Relaxed structures from a DFT study of the reaction Zn-O + H2 → Zn-H + H-O of one molecule with one Zn-O bond in amorphous ZnSnO3

They can include metastable forms, forms that only their symmetry keeps from distorting, and reference structures, such as a clean host or a free molecule. Many lattices were held, and may come from another functional. Learned potentials proposed many of the starting structures, and made any amorphous part.

A cell of the film with the gas or its products, at a minimum along the reaction's path (2 H, 63 O, 21 Sn and 21 Zn atoms), relaxed in r2SCAN+rVV10:
107
Lattice="10.8357 0.1535 0.0463 0.1577 10.8303 0.1235 0.0515 0.1211 10.7823" pbc="T T T"
Sn 9.068 2.732 0.248
Zn 5.994 5.091 0.159
O 5.313 1.07 0.401
Sn 0.783 4.47 0.361
O 1.407 8.919 0.379
O 9.065 6.771 0.583
O 7.402 10.248 0.567
Sn 3.838 2.494 0.686
O 4.15 9.352 0.659
Zn 3.756 7.432 0.879
Zn 7.767 8.221 0.877
O 7.501 4.15 1.007
O 2.649 4.205 1.051
O 9.646 9.081 1.095
Zn 2.293 10.429 1.277
O 0.127 2.815 1.356
Sn 0.197 7.516 1.479
O 4.988 6.08 1.715
Sn 5.663 10.147 1.656
O 8.143 1.753 1.766
Sn 9.276 10.867 1.846
Zn 8.678 5.475 1.966
O 2.686 1.558 2.251
Zn 6.668 2.933 2.324
O 4.765 3.275 2.347
O 2.523 6.902 2.323
O 6.484 8.444 2.361
O 10.737 5.792 2.481
H 8.637 3.714 2.703
Sn 3.511 4.956 2.724
O 10.778 0.533 2.913
H 9.323 3.827 3.001
Sn 0.895 2.187 3.142
O 2.875 9.946 3.094
O 5.36 0.232 3.284
O 0.355 8.402 3.318
O 7.533 5.718 3.477
Sn 5.888 6.845 3.457
O 8.585 10.205 3.627
O 2.019 3.946 3.674
Sn 2.323 8.201 3.942
Sn 3.518 0.732 3.969
O 7.061 2.435 4.247
O 10.422 3.437 4.3
O 4.723 5.315 4.317
O 4.348 8.078 4.308
Zn 7.063 0.475 4.374
Sn 0.485 5.117 4.472
Sn 10.391 10.07 4.637
O 1.753 1.326 4.849
Zn 5.624 3.633 4.862
O 1.932 6.483 4.883
Zn 8.807 2.676 4.969
O 4.276 2.24 5.211
O 6.648 7.416 5.296
Zn 8.03 5.978 5.376
O 9.901 6.281 5.519
O 1.397 9.392 5.46
O 9.625 0.907 5.56
Sn 5.35 8.872 5.869
O 3.952 10.411 5.917
Zn 2.54 2.919 6.023
O 9.598 9.025 6.134
O 6.65 10.361 6.131
O 1.208 4.275 6.298
O 6.699 4.647 6.266
Zn 2.535 5.831 6.608
Zn 4.725 1.113 6.815
Zn 5.378 5.962 6.778
O 8.609 2.922 6.913
Sn 2.101 10.541 6.941
Sn 10.249 7.489 7.227
Zn 8.007 9.478 7.228
O 3.935 4.789 7.306
O 4.864 7.71 7.367
Sn 9.641 1.318 7.543
O 2.74 1.457 7.496
O 1.423 7.069 7.549
O 8.207 7.7 7.919
O 5.894 1.904 8.028
Sn 7.041 3.528 7.963
Zn 0.219 4.204 7.987
O 0.428 10.71 7.992
O 9.824 5.771 8.188
O 2.772 9.479 8.519
O 8.511 10.843 8.574
O 10.648 2.573 8.691
O 6.954 5.159 9.017
O 5.612 10.114 8.982
Zn 1.642 2.036 9.084
O 10.583 8.423 9.098
Zn 3.532 4.966 9.206
Zn 5.384 8.073 9.188
O 1.743 4.076 9.378
Sn 1.764 7.911 9.367
Sn 8.448 6.427 9.5
Sn 6.707 0.691 9.556
O 7.795 2.415 9.588
Zn 3.867 10.564 9.707
O 3.586 7.006 9.784
Zn 10.301 10.136 9.852
O 4.798 3.863 10.181
O 9.819 4.582 10.416
O 6.699 7.293 10.363
O 2.704 1.187 10.463
O 9.94 0.918 10.787
O 1.024 6.523 10.759

A cell of the film with the gas or its products, at a minimum along the reaction's path (2 H, 63 O, 21 Sn and 21 Zn atoms), relaxed in r2SCAN+rVV10:
107
Lattice="10.8357 0.1535 0.0463 0.1577 10.8303 0.1235 0.0515 0.1211 10.7823" pbc="T T T"
O 9.963 0.688 0.08
O 1.39 8.996 0.299
O 5.337 1.136 0.372
Sn 0.858 4.559 0.425
O 9.108 6.951 0.475
O 7.364 4.752 0.584
O 4.111 9.429 0.63
O 7.459 10.366 0.637
Sn 3.827 2.532 0.655
Zn 3.671 7.534 0.87
Zn 7.791 8.277 0.897
O 2.724 4.313 1.04
O 0.398 2.706 1.222
O 9.691 9.16 1.222
Zn 2.318 10.468 1.255
Sn 0.246 7.557 1.492
Sn 5.648 10.2 1.608
O 8.281 2.055 1.704
O 4.888 6.21 1.74
Zn 6.759 3.429 1.829
Zn 8.802 5.485 1.803
Sn 9.214 10.97 1.93
O 4.831 3.341 2.244
O 2.758 1.586 2.258
O 2.414 7.014 2.272
O 6.473 8.523 2.338
O 10.804 5.791 2.42
Sn 3.522 5 2.753
O 10.718 0.579 3.016
Sn 0.933 2.183 3.124
O 2.838 9.983 3.102
O 5.392 0.226 3.265
O 7.771 6.067 3.316
H 7.076 4.003 3.368
Sn 5.943 6.883 3.413
O 0.343 8.386 3.386
H 7.583 2.065 3.456
O 2.03 3.944 3.654
O 8.618 10.148 3.668
Sn 3.568 0.748 3.964
O 10.296 3.504 3.992
Sn 2.316 8.227 3.953
O 4.815 5.313 4.261
O 4.337 8.07 4.278
O 7.378 1.96 4.411
Zn 5.834 3.524 4.524
Sn 0.463 5.076 4.452
Zn 7.138 10.887 4.598
Sn 10.398 9.993 4.713
O 1.953 6.441 4.817
O 1.836 1.358 4.881
O 4.454 2.233 5.144
Zn 9.106 2.542 5.075
Zn 8.049 5.927 5.255
O 6.628 7.354 5.314
O 1.414 9.366 5.537
O 9.905 6.172 5.608
O 9.88 0.823 5.744
Sn 5.267 8.736 5.927
O 3.994 10.399 5.875
Zn 2.816 3.049 6.12
O 6.798 4.487 6.07
O 9.555 8.93 6.186
O 1.171 4.157 6.254
O 6.586 10.202 6.286
Zn 2.535 5.819 6.524
Zn 4.878 1.057 6.762
Zn 5.509 5.783 6.839
Sn 2.157 10.661 6.877
O 8.81 2.905 6.959
O 3.888 4.673 7.169
Sn 10.142 7.365 7.343
O 4.798 7.529 7.377
Zn 8.017 9.421 7.373
O 2.921 1.503 7.504
O 1.328 6.785 7.629
Sn 9.717 1.277 7.711
Sn 7.166 3.534 7.879
O 6.029 1.907 7.97
Zn 0.256 4.252 7.977
O 0.576 0.219 8.102
O 8.219 7.68 8.114
O 9.668 5.623 8.333
O 2.861 9.443 8.383
O 8.528 10.859 8.632
O 6.697 5.269 8.665
O 10.74 8.6 8.905
Zn 1.643 2.003 9.045
O 10.537 2.664 8.975
O 5.646 10.162 9.028
Zn 3.479 4.906 9.075
Zn 5.339 8.133 9.14
Sn 1.82 7.899 9.264
O 1.715 4.077 9.383
Sn 6.74 0.775 9.576
O 7.842 2.522 9.641
Sn 8.23 6.26 9.649
Zn 3.85 10.607 9.624
O 3.605 6.995 9.781
O 4.754 3.888 10.109
Zn 10.477 9.988 10.115
O 2.722 1.205 10.45
O 6.573 7.357 10.377
O 1.025 6.599 10.705
Sn 9.5 2.737 10.827
O 9.802 4.673 10.808
Zn 5.67 5.498 10.802

A cell of the film after the reaction (2 H, 63 O, 21 Sn and 21 Zn atoms), relaxed in r2SCAN+rVV10:
107
Lattice="10.8357 0.1535 0.0463 0.1577 10.8303 0.1235 0.0515 0.1211 10.7823" pbc="T T T"
Zn 6.074 5.126 0.128
O 5.32 1.079 0.297
Sn 9.11 2.793 0.268
Sn 0.849 4.514 0.272
O 1.384 9.019 0.295
Sn 3.88 2.525 0.617
O 9.141 6.834 0.607
O 4.149 9.353 0.623
O 7.435 10.32 0.595
Zn 3.831 7.416 0.849
Zn 7.795 8.251 0.905
O 2.698 4.233 1.007
O 7.653 4.239 1.03
O 9.665 9.16 1.057
O 0.183 2.853 1.255
Zn 2.305 10.478 1.252
Sn 0.177 7.563 1.417
Sn 5.648 10.193 1.594
O 5.071 6.078 1.699
Sn 9.252 10.927 1.842
O 8.21 1.871 1.912
Zn 8.838 5.457 2.014
O 2.698 1.58 2.184
Zn 6.754 3.133 2.346
O 4.813 3.289 2.27
O 2.617 6.9 2.298
O 10.795 5.831 2.427
O 6.48 8.527 2.368
Sn 3.549 4.965 2.704
O 10.803 0.562 2.868
Sn 0.882 2.235 3.072
O 2.935 9.959 3.053
O 5.396 0.328 3.202
O 0.416 8.433 3.26
O 7.726 6.024 3.43
Sn 5.937 6.884 3.435
O 2.009 3.964 3.631
O 8.688 10.129 3.606
H 7.221 3.711 3.806
Sn 3.535 0.768 3.917
Sn 2.363 8.198 3.894
O 10.234 3.546 3.985
O 4.793 5.312 4.285
O 4.358 8.093 4.319
Sn 0.436 5.136 4.394
Zn 7.172 10.884 4.432
Sn 10.485 10.106 4.619
Zn 5.797 3.538 4.743
O 1.777 1.387 4.775
O 1.919 6.476 4.822
Zn 8.9 2.646 4.97
O 4.304 2.316 5.11
O 7.124 1.814 5.156
Zn 8.045 6.017 5.388
O 6.543 7.304 5.366
O 1.474 9.416 5.425
O 9.916 6.331 5.496
O 9.887 0.971 5.58
Zn 2.578 3.024 5.914
O 4.003 10.482 5.902
Sn 5.262 8.799 5.976
H 7.043 1.528 6.087
O 9.67 9.093 6.137
O 1.11 4.247 6.2
O 6.74 4.594 6.248
O 6.674 10.14 6.151
Zn 5.265 5.858 6.491
Zn 2.46 5.811 6.564
Zn 4.654 1.286 6.797
Sn 2.147 10.578 6.913
O 8.802 3.013 6.958
O 3.854 4.703 7.18
Sn 10.301 7.522 7.197
Zn 8.062 9.454 7.279
O 2.747 1.536 7.423
O 4.791 7.559 7.399
O 1.484 7.141 7.486
Sn 9.746 1.329 7.568
O 6.059 1.872 7.883
Zn 0.189 4.158 7.926
O 8.271 7.68 7.916
Sn 7.159 3.564 7.957
O 0.545 10.752 8.073
O 9.937 5.816 8.18
O 2.87 9.488 8.451
O 8.558 10.891 8.526
O 10.687 2.583 8.781
O 5.701 10.069 8.993
Zn 1.702 2.075 9.054
Zn 3.599 4.992 9.113
O 7.085 5.163 9.051
O 10.641 8.452 9.07
Zn 5.468 8.001 9.15
O 1.799 4.125 9.299
Sn 1.831 7.94 9.317
Sn 6.771 0.696 9.514
Sn 8.571 6.439 9.52
O 7.791 2.455 9.635
Zn 3.937 10.548 9.68
O 3.63 7.001 9.768
Zn 10.474 10.149 9.943
O 4.865 3.905 10.12
O 2.765 1.204 10.395
O 9.858 4.65 10.38
O 6.783 7.307 10.37
O 1.095 6.583 10.741
O 9.894 0.97 10.79

A cell of the film with the gas or its products, at a minimum along the reaction's path (2 H, 63 O, 21 Sn and 21 Zn atoms), relaxed in r2SCAN+rVV10:
107
Lattice="10.8357 0.1535 0.0463 0.1577 10.8303 0.1235 0.0515 0.1211 10.7823" pbc="T T T"
Zn 6.103 5.078 0.2
Sn 9.124 2.739 0.298
Sn 0.839 4.469 0.293
O 1.376 9.003 0.325
O 5.322 1.032 0.392
O 9.116 6.726 0.605
Sn 3.904 2.487 0.691
O 4.171 9.323 0.683
O 7.442 10.304 0.688
Zn 3.833 7.401 0.899
O 2.696 4.201 1.028
Zn 7.806 8.147 0.975
O 7.642 4.164 1.109
O 9.646 9.039 1.201
O 0.199 2.805 1.274
Zn 2.309 10.459 1.303
Sn 0.229 7.517 1.487
O 5.038 6.046 1.744
Sn 5.676 10.127 1.689
O 8.292 1.824 1.9
Sn 9.258 10.854 1.855
Zn 8.811 5.412 2.077
O 2.709 1.547 2.229
O 2.557 6.899 2.307
Zn 6.788 3.01 2.439
O 4.829 3.265 2.353
O 6.492 8.407 2.391
O 10.765 5.804 2.474
Sn 3.537 4.926 2.727
O 10.837 0.502 2.86
Sn 0.876 2.193 3.097
O 2.93 9.923 3.097
O 5.382 0.22 3.307
O 0.414 8.392 3.333
O 7.584 5.614 3.541
Sn 5.941 6.782 3.485
O 2.011 3.925 3.641
O 8.626 10.215 3.671
Sn 2.368 8.175 3.949
Sn 3.527 0.73 3.96
O 10.277 3.527 4.024
O 7.068 2.421 4.325
O 4.734 5.285 4.334
O 4.377 8.03 4.329
Zn 7.089 0.465 4.394
Sn 0.467 5.098 4.431
Sn 10.457 10.091 4.626
O 1.75 1.342 4.802
Zn 8.849 2.702 4.947
Zn 5.634 3.627 4.916
O 1.945 6.437 4.85
O 4.286 2.229 5.208
O 6.695 7.405 5.288
O 9.755 0.963 5.533
Zn 8.056 5.96 5.462
O 9.931 6.281 5.526
O 1.457 9.389 5.464
Sn 5.386 8.854 5.862
O 3.991 10.402 5.912
Zn 2.539 2.882 5.988
O 9.673 9.065 6.146
O 6.674 10.339 6.144
O 1.18 4.215 6.237
O 6.711 4.636 6.316
Zn 2.54 5.77 6.564
Zn 4.788 1.109 6.797
Zn 5.407 5.953 6.84
O 8.688 2.952 6.916
Sn 2.168 10.505 6.961
Sn 10.323 7.503 7.206
Zn 8.055 9.443 7.228
O 3.949 4.78 7.306
O 4.935 7.713 7.391
Sn 9.7 1.31 7.523
O 2.785 1.444 7.465
O 1.511 7.088 7.501
O 8.258 7.605 7.83
Sn 7.103 3.49 7.986
Zn 0.23 4.161 7.951
O 0.497 10.71 8.011
O 5.913 1.896 8.061
O 9.976 5.814 8.23
O 8.468 10.933 8.444
O 2.846 9.469 8.546
O 10.717 2.545 8.685
O 7.057 5.114 9.049
Zn 1.728 2.055 9.051
O 10.673 8.456 9.078
O 5.701 10.064 9.066
Zn 3.612 4.951 9.215
Zn 5.441 8.04 9.223
O 1.806 4.091 9.328
Sn 1.84 7.87 9.341
Sn 8.535 6.394 9.506
Sn 6.772 0.684 9.583
O 7.816 2.424 9.661
H 8.039 8.946 9.715
Zn 3.942 10.554 9.747
O 3.648 6.987 9.799
H 8.775 8.986 9.837
Zn 10.713 10.199 9.931
O 4.883 3.874 10.209
O 2.754 1.194 10.443
O 9.867 4.564 10.365
O 6.74 7.219 10.397
O 9.918 0.891 10.787
O 1.085 6.541 10.768

A cell of the film with the gas or its products, at a minimum along the reaction's path (2 H, 63 O, 21 Sn and 21 Zn atoms), relaxed in r2SCAN+rVV10:
107
Lattice="10.8357 0.1535 0.0463 0.1577 10.8303 0.1235 0.0515 0.1211 10.7823" pbc="T T T"
Zn 6.123 5.047 0.171
Sn 9.1 2.73 0.33
Sn 0.829 4.441 0.329
H 9.55 8.607 0.342
O 5.375 1.062 0.406
O 1.517 8.906 0.434
O 8.763 6.658 0.575
O 7.489 10.254 0.639
Sn 3.905 2.505 0.702
Zn 7.451 8.124 0.664
O 4.216 9.357 0.684
Zn 3.934 7.408 0.84
O 7.629 4.1 1.139
O 2.699 4.229 1.065
O 0.209 2.761 1.311
O 9.789 8.851 1.266
Zn 2.329 10.464 1.328
Sn 0.577 7.457 1.635
Sn 5.7 10.17 1.707
O 5.03 6.027 1.778
Sn 9.299 10.783 1.816
O 8.294 1.737 1.9
Zn 8.783 5.448 2.069
O 2.732 1.56 2.253
O 2.574 6.945 2.309
O 6.484 8.401 2.306
Zn 6.78 2.953 2.432
O 4.826 3.266 2.382
O 10.783 5.796 2.478
O 0.037 0.308 2.79
Sn 3.556 4.919 2.78
Sn 0.893 2.178 3.126
O 2.959 9.946 3.134
O 5.421 0.214 3.346
Sn 6.016 6.784 3.443
O 0.471 8.387 3.413
O 7.605 5.553 3.592
O 8.67 10.124 3.604
O 2.036 3.928 3.693
Sn 3.551 0.765 3.985
O 10.302 3.538 4.018
Sn 2.435 8.207 4.038
O 7.062 2.4 4.307
O 4.435 8.027 4.272
Zn 7.202 0.448 4.373
O 4.786 5.314 4.393
Sn 0.474 5.096 4.462
Sn 10.492 10.101 4.618
O 1.755 1.351 4.843
Zn 8.807 2.825 4.872
Zn 5.668 3.601 4.916
O 1.994 6.424 4.864
O 6.813 7.553 5.147
O 4.296 2.246 5.236
O 9.617 0.989 5.406
Zn 8.026 6.039 5.54
O 9.932 6.307 5.521
O 1.489 9.4 5.489
Sn 5.447 8.884 5.785
O 4.021 10.402 5.902
Zn 2.591 2.966 6.104
O 9.684 9.12 6.142
O 6.692 10.404 6.14
O 1.092 4.219 6.292
O 6.658 4.685 6.346
Zn 5.124 5.866 6.541
Zn 2.378 5.78 6.677
Zn 4.841 1.085 6.796
O 8.688 3.049 6.86
Sn 2.216 10.53 6.963
Sn 10.3 7.534 7.172
O 4.833 7.654 7.188
Zn 8.051 9.487 7.211
O 3.792 4.668 7.262
Sn 9.701 1.393 7.368
O 2.835 1.447 7.502
O 1.46 7.194 7.518
O 8.159 7.607 7.623
O 0.445 10.719 7.807
O 5.971 1.908 8.032
Sn 7.115 3.533 7.99
Zn 0.113 4.205 8.061
O 9.924 5.919 8.29
O 8.573 10.924 8.46
O 10.742 2.51 8.607
O 2.814 9.501 8.588
Zn 5.206 8.057 9.026
O 5.665 10.111 8.975
Zn 1.744 2.079 9.058
O 7.142 5.08 9.125
O 10.592 8.525 9.101
Zn 3.582 4.958 9.209
O 1.79 4.085 9.35
Sn 8.378 6.613 9.409
Sn 1.748 7.934 9.399
Sn 6.782 0.677 9.55
O 7.854 2.395 9.637
Zn 10.37 10.339 9.569
O 3.531 6.977 9.763
Zn 3.941 10.589 9.764
H 8.35 8.617 9.885
O 4.863 3.875 10.192
O 6.355 7.167 10.259
O 9.912 4.488 10.353
O 2.759 1.216 10.471
O 0.952 6.521 10.74
O 9.952 0.83 10.781

A cell of the film after the reaction (2 H, 63 O, 21 Sn and 21 Zn atoms), relaxed in r2SCAN+rVV10:
107
Lattice="10.8357 0.1535 0.0463 0.1577 10.8303 0.1235 0.0515 0.1211 10.7823" pbc="T T T"
Zn 6.073 5.084 0.121
Sn 9.218 2.706 0.156
Sn 0.874 4.459 0.303
O 5.279 1.01 0.377
O 1.204 8.953 0.41
O 9.145 6.86 0.518
Zn 7.744 8.319 0.6
Sn 3.897 2.487 0.71
O 4.111 9.313 0.71
O 7.443 10.403 0.739
Zn 3.82 7.378 0.854
O 2.725 4.215 1.034
O 7.611 4.219 1
O 0.275 2.73 1.197
Zn 2.194 10.434 1.308
Sn 0.29 7.472 1.529
O 5.025 6.052 1.715
Sn 5.634 10.114 1.698
O 8.389 1.956 1.856
Zn 8.794 5.465 1.912
O 9.41 8.874 1.857
Sn 9.228 10.945 1.907
O 6.555 8.398 2.248
O 2.742 1.569 2.259
O 2.539 6.9 2.296
Zn 6.853 3.122 2.389
O 4.857 3.291 2.364
O 10.763 5.778 2.442
Sn 3.556 4.943 2.741
H 9.022 8.705 2.744
O 0.025 0.335 2.794
Sn 0.902 2.199 3.075
O 2.878 9.934 3.105
O 5.361 0.16 3.342
Sn 6.003 6.809 3.386
O 0.449 8.366 3.401
O 7.616 5.603 3.457
O 2.028 3.936 3.639
O 8.632 10.333 3.752
Sn 3.505 0.714 3.982
O 10.292 3.522 3.974
Sn 2.397 8.164 3.965
O 4.423 8.057 4.237
O 7.087 2.445 4.266
O 4.786 5.332 4.34
Zn 7.031 0.515 4.431
Sn 0.468 5.085 4.413
Sn 10.52 10.136 4.658
O 1.738 1.352 4.803
Zn 5.62 3.596 4.845
O 1.977 6.406 4.846
Zn 8.864 2.711 4.903
O 4.289 2.209 5.217
O 6.78 7.486 5.161
Zn 8.035 5.936 5.397
O 9.818 1.015 5.536
O 9.915 6.297 5.453
O 1.482 9.382 5.508
Sn 5.415 8.855 5.795
O 3.985 10.384 5.934
Zn 2.554 2.886 6.03
O 9.688 9.088 6.136
O 1.123 4.177 6.24
O 6.663 10.361 6.171
O 6.694 4.635 6.256
Zn 2.479 5.728 6.593
Zn 5.259 5.882 6.611
Zn 4.771 1.085 6.809
O 8.692 2.987 6.879
Sn 2.163 10.49 7.014
Sn 10.313 7.466 7.143
O 3.892 4.67 7.246
Zn 8.056 9.453 7.212
O 4.916 7.65 7.261
O 2.748 1.442 7.501
Sn 9.702 1.37 7.509
O 1.499 7.061 7.497
O 8.265 7.649 7.82
Sn 7.085 3.51 7.941
O 5.93 1.886 8.028
Zn 0.228 4.15 7.99
O 0.486 10.783 8.051
O 9.908 5.765 8.152
O 8.507 10.93 8.453
O 2.835 9.46 8.597
O 10.582 2.566 8.86
O 7.067 5.115 9.013
O 10.676 8.402 8.988
Zn 1.638 1.974 9.11
Zn 5.389 8.007 9.102
O 5.679 10.058 9.078
Zn 3.599 4.908 9.169
O 1.794 4.039 9.32
Sn 1.798 7.873 9.349
Sn 8.527 6.428 9.458
Sn 6.746 0.69 9.573
O 7.811 2.415 9.622
O 3.63 6.976 9.749
Zn 10.137 10.069 9.695
Zn 3.931 10.562 9.795
H 8.676 9.099 10.053
O 4.863 3.843 10.178
O 6.685 7.21 10.296
O 9.876 4.644 10.449
O 2.702 1.164 10.495
O 9.895 0.744 10.798
O 1.107 6.519 10.752
